Relaxed structures from a DFT study of GaAlAs2 (P-4m2) with Cd on 3.12% of the Al sites (3.4×10²⁰ cm⁻³); ordered alloy, periodic array of neutral dopants, at the undoped r2SCAN lattice

They can include metastable forms, forms that only their symmetry keeps from distorting, and reference structures, such as a clean host or a free molecule. Many lattices were held, and may come from another functional.

A doped cell (31 Al, 64 As, 1 Cd and 32 Ga atoms), relaxed in r2SCAN on the undoped crystal's lattice:
128
Lattice="8.0284 8.0284 11.3381 8.0284 -8.0284 -11.3381 -8.0284 8.0284 -11.3381" pbc="T T T"
As 2.007 -0.102 -18.356
Ga 4.009 -0.019 -16.994
As 4.021 -2.02 -15.569
As 0.001 2.007 -15.59
As 4.014 2.007 -15.59
Al -2.003 2.007 -14.175
Al 2.007 2.007 -14.178
Al 6.018 2.007 -14.175
Al -2.009 6.019 -14.173
As 6.009 -4.007 -12.776
As 2.007 0.001 -12.761
As 6.022 0.001 -12.76
As -2.008 4.013 -12.76
As 2.007 4.013 -12.761
As 6.022 4.013 -12.76
Ga 8.009 -4.019 -11.351
Ga 4.014 -4.015 -11.338
Ga 4.014 -0.002 -11.339
Ga 8.028 -0.005 -11.334
Ga -4.014 4.019 -11.334
Ga 0 4.016 -11.339
Ga 4.015 4.016 -11.339
Ga 8.028 4.019 -11.334
As 7.927 -6.021 -9.99
As 4.016 -2.008 -9.915
As 8.031 -2.014 -9.916
As 0 2.007 -9.916
As 4.014 2.007 -9.916
As 8.027 2.007 -9.918
As -4.017 6.029 -9.916
As -0.001 6.022 -9.915
As 4.016 6.022 -9.915
As 8.032 6.029 -9.916
Al 2.007 -2.008 -8.504
Al 6.026 -2.011 -8.504
Al 10.035 -1.992 -8.489
Al -2.008 2.007 -8.503
Al 2.007 2.007 -8.504
Al 6.022 2.007 -8.503
Al -2.011 6.026 -8.504
Al 2.007 6.022 -8.504
Al 6.026 6.026 -8.504
Al 10.035 6.006 -8.489
Al 2.007 10.035 -8.5
As 6.029 -4.017 -7.091
As 2.007 0 -7.091
As 6.022 -0.001 -7.092
As 10.035 0.018 -7.09
As -2.008 4.016 -7.092
As 2.007 4.014 -7.091
As 6.022 4.016 -7.092
As 10.036 3.996 -7.09
As -2.014 8.031 -7.091
As 2.007 8.027 -7.09
As 6.029 8.031 -7.091
As 10.035 -3.912 -7.017
Ga 4.02 -4.014 -5.673
Ga 8.033 -3.995 -5.656
Ga 12.038 -3.995 -5.656
Ga 4.016 0 -5.669
Ga 8.029 0 -5.669
Ga -4.015 4.015 -5.669
Ga -0.002 4.015 -5.669
Ga 4.016 4.015 -5.669
Ga 8.029 4.015 -5.669
Ga -0.005 8.028 -5.673
Ga 4.02 8.028 -5.673
Ga 8.033 8.009 -5.656
As 4.013 -2.008 -4.247
As 8.021 -1.994 -4.231
As 12.05 -1.994 -4.231
As 0.001 2.007 -4.246
As 4.013 2.007 -4.246
As 8.029 2.007 -4.249
As 12.042 2.007 -4.249
As 0.001 6.022 -4.247
As 4.013 6.022 -4.247
As 8.021 6.009 -4.231
As -0.001 10.035 -4.248
As 4.015 10.035 -4.248
Al 2.007 -2.003 -2.832
Al 10.035 -2.005 -2.831
Al 2.007 2.007 -2.829
Al 6.023 2.007 -2.838
Al 10.035 2.007 -2.835
Al -2.005 6.023 -2.835
Al 2.007 6.018 -2.832
Al 6.019 6.023 -2.835
Al 10.035 6.02 -2.831
Al 2.007 10.035 -2.835
Al -2.005 14.048 -2.835
As 2.007 0.001 -1.417
As 6.034 -0.007 -1.438
As 10.035 0.001 -1.42
As 14.037 -0.007 -1.438
As 2.007 4.013 -1.417
As 6.034 4.021 -1.438
As 10.035 4.013 -1.42
As 2.007 8.027 -1.421
As 6.02 8.03 -1.422
As 2.007 12.043 -1.421
Ga 4.034 0.005 -0.013
Ga 8.028 0.001 0
Ga 12.043 0.001 0
Ga 16.037 0.005 -0.013
Ga 4.034 4.009 -0.013
Ga 8.028 4.013 0
Ga 4.014 8.023 0.004
Ga 8.028 8.027 0
As 4.116 2.007 1.348
As 8.047 2.007 1.421
As 12.024 2.007 1.421
As 4.011 6.014 1.422
As 8.027 6.02 1.423
As 4.015 10.035 1.42
Cd 2.007 2.007 2.835
Al 6.036 2.007 2.82
Al 14.035 2.007 2.82
Al 6.017 6.017 2.835
Al 2.007 10.035 2.831
As 6.014 4.011 4.247
As 10.035 4.015 4.249
As 6.02 8.027 4.246
Ga 8.023 4.014 5.665
Ga 4.013 8.028 5.669
Ga 8.027 8.028 5.67
As 8.03 6.02 7.091
Al 6.02 10.035 8.5
